First-principles data

* amorphous Ga-Zn-O with Ga:Zn = 5:1, Ga atom (bonded to 5 O; 3.60 Å from the defect) at an O vacancy holding one H (charge +1; as H on metal; the missing O was bonded to 3 Ga; nearest metals Ga at 1.9 Å, Ga at 2.0 Å, Ga at 2.1 Å, Ga at 3.0 Å and Ga at 3.5 Å): HSE06 on r2SCAN geometries (remark: such values missed their lab check; a learned potential made the glass) nuclear quadrupole coupling constant C_Q of ⁷¹Ga 10.8 MHz